Calculated properties

formula & space group & system & functional & DOS near E$_F$ (about ±0.4 eV) [states/eV per atom] & spin polarisation of the electronic states near the Fermi level [%] & cell spin magnetic moment [μ_B] & maximum atom-resolved spin moment [μ_B] \\
\hline
CrRuIr$_6$ & P4/mmm, No. 123 & $\mathrm{Ag_{Ir}}$ (site 1 of 2), 1 of 24 replaced & PBEsol & 0.960 & 4.22 & 4.612 & 1.581 \\